Calculated properties

Ca1 Cu1 Sb1 (space group P63/mmc); HSE06; computed least direct gap: 1.19 eV
K2 O7 Zr3 (space group P21/m); HSE06; computed least direct gap: 5.99 eV
Bi1 I1 Mn1 Se2 (space group C2/m); HSE06; computed least direct gap: 2.18 eV
strontium hydride (space group P63/mmc); HSE06; computed least direct gap: 3.98 eV; density: 3.58 g/cm³; energy above competing phases: 45 meV/atom; vs measured: SrH2 (distorted PbCl2 type, Pnma): density = 3.27 g/cm³
NaZnInTe3 (space group Cc); r2SCAN; computed least direct gap: 1.65 eV
trisodium vanadate (space group Pmn21); r2SCAN; computed least direct gap: 4.55 eV
Au3 Bi2 Cs1 Na2 (space group P-3m1); HSE06; computed least direct gap: 0.36 eV
Cs2 S2 Te1 (space group Imm2); r2SCAN; computed least direct gap: 1.48 eV
Ag2 Mg1 Te2 (space group P-3m1); HSE06; computed least direct gap: 1.45 eV
RbZn2PPo (space group I4mm); r2SCAN; computed least direct gap: 1.06 eV
SrCdSn2O6 (space group R3); HSE06; computed least direct gap: 3.00 eV; density: 6.92 g/cm³; energy above competing phases: 47 meV/atom
H6 Lu1 Sr1 Tc1 (space group P3m1); HSE06; computed least direct gap: 2.09 eV
C2 F1 Pd1 Rb3 (space group P4/mmm); HSE06; computed least direct gap: 1.97 eV
Cs2CuSbCl6 (space group Fm-3m); HSE06; computed least direct gap: 2.98 eV; density: 3.82 g/cm³; energy above competing phases: 43 meV/atom
Cu1 Lu1 Sr1 Te3 (space group Cmcm); HSE06; computed least direct gap: 1.53 eV
Nd1 O2 Rb1 (space group R-3m); HSE06 (remark: 4f levels left out); computed least direct gap: 4.86 eV